compound & space group & system & theory & result \\
\hline
orthorhombic Ag2 Al1 Ba1 Se4 & #23 & neutral Al vacancy (V$_{Al}$), 32-atom host supercell & r2SCAN+D3(BJ)-ATM & DOS within ~0.4 eV of E$_F$ 0.294 states/eV per atom \\
PbSe2 & I4/mcm & - & r2SCAN+rVV10 & heat of formation -0.42 eV atom⁻¹ \\
orthorhombic Hf3 O1 Zn1 & #63 & - & r2SCAN+D3(BJ)-ATM & atomic volume 16.1 Å³/atom \\
monoclinic Ba1 Cu1 Sn1(010) & #12 & 4.4 Å thick film & PET-MAD-S 1.6 (machine-learned potential) & surface energy σ 0.82 J/m² \\